Simulation summary

PBEsol predicts that the band of the Al-O stretch of O bonded to Al and Hf (mixed with the Hf-O stretch of OH bonded to Hf; one mode per cell) at the reacting site after the step Hf-O-H* + AlMe3 → Hf-O-AlMe2* + CH4 (earlier: HfCl4 binds at O-H and loses Cl as HCl, then H2O replaces the grafted group's Cl with OH, releasing HCl (three times)) on α-cristobalite SiO2(101) with 4.9 single silanols per nm² (1.6 nm² cell) (remark: not checked against measurements; the product may have lower forms; less sure, as it couples to atoms that were held) has an absolute IR intensity A per cell (E-field perpendicular to the surface) of 0.9 km/mol.
binary-encounter-Bethe (BEB) theory on G0W0 levels//ωB97X-D3(BJ) predicts that gaseous ZrBr (name: zirconium monobromide) (remark: not checked against measurements; a ground state's spin is unsure) has a σ<sub>ion</sub> (total, electron impact, 50 eV) of 11.8 Å², a σ<sub>ion</sub> (total, electron impact, 70 eV) of 11.5 Å², a σ<sub>ion</sub> (total, electron impact, 100 eV) of 10.5 Å², a σ<sub>ion</sub> (total, electron impact, 200 eV) of 7.71 Å², a σ<sub>ion</sub> (total, electron impact, 500 eV) of 4.28 Å² and a σ<sub>ion</sub> (total, electron impact, 1000 eV) of 2.54 Å².
harmonic transition-state theory on rev-vdW-DF2 gives Ru(cyclo-CCHCHCHCH)(CH<sub>3</sub>)(CO)<sub>2</sub>* → Ru(CH<sub>3</sub>)(CO)<sub>2</sub>* + cyclo-CCHCHCHCH* on Ru(0001) (remark: this method missed its lab check on barriers; a ligand is bound by another atom than usual) a log10 of the reverse rate constant in s⁻¹ at 300 °C, per site at unit coverages of 10.9.
PBEsol ΔSCF on HSE06 geometries gives an N atom (bonded to 1 Si at 1.87 Å, 1 Al at 1.90 Å and 2 Ga at 1.96 to 1.98 Å; 0.0 Å from the defect's centre; 0.7 Å into the Al0.25Ga0.75N from the interface at the N face (000-1) of Al0.25Ga0.75N) at an N dangling bond (backed by two Ga and one Al) (charge -1; 0.7 Å into the Al0.25Ga0.75N from the interface at the N face (000-1) of Al0.25Ga0.75N) in a stack of Si3N4 on the polar faces of Al0.25Ga0.75N (remark: atoms' shifts narrowly missed their lab check; one small model of the interface; the defect has rebonded away from its first site) a N 1s CLS vs. the mean BE in the defect-free Al<sub>0.25</sub>Ga<sub>0.75</sub>N interior of -0.01 eV, an initial-state component of the N 1s binding-energy shift, referenced to the average peak position inside the pristine Al<sub>0.25</sub>Ga<sub>0.75</sub>N of -0.16 eV and a core-hole screening term in the nitrogen 1s photoemission shift from the mean line inside the Al<sub>0.25</sub>Ga<sub>0.75</sub>N before the defect is introduced of 0.15 eV.
RPBE on rescaled rev-vdW-DF2 geometries gives one antimony atom replacing a host atom 4.0 Å beneath the (111) face of ferromagnetic nickel (remark: the same calculation in rev-vdW-DF2 missed its lab check on pure metals) an energy to replace one nickel atom with antimony, referred to gaseous SbH<sub>3</sub> less 3/2 H<sub>2</sub> and to ferromagnetic solid nickel of -0.98 eV.
LAK on r²SCAN geometries predicts that an O atom (bonded to 3 In and 1 Ga at 1.93 to 2.30 Å) in amorphous indium gallium zinc oxide with an atomic ratio of In:Ga:Zn = 3:1:1 (pristine structure from quench run 5) (remark: such values missed their lab check; a learned potential made the glass) has a ¹⁷O quadrupole coupling C_Q (eQV_zz/h) of 1.65 MHz.
r²SCAN on HSE06 geometries predicts that a P-for-Si substitution adjacent to a B-for-Si substitution in zircon-type HfSiO<sub>4</sub> (charge +1, spin 1/2, about Cs symmetry, nucleus: Si with 4 O at 1.62 to 1.63 Å, 3.22 Å from the atom with the most spin) (remark: the isotropic part lacks core polarization) has an isotropic hyperfine constant a(²⁹Si) of 1.40 MHz and an anisotropic ²⁹Si hyperfine constant b (A∥ = a + 2b) of -0.32 MHz.
G0W0@ωB97X-D3(BJ)//ωB97X-D3(BJ) gives gaseous BiPh3 (name: triphenylbismuth) (remark: not checked against measurements) an electron binding energy of occupied level 20, numbered downward from the highest with degenerate levels taken together of 23.4 eV and an electron binding energy of occupied level 21, numbered downward from the highest with degenerate levels taken together of 26.1 eV.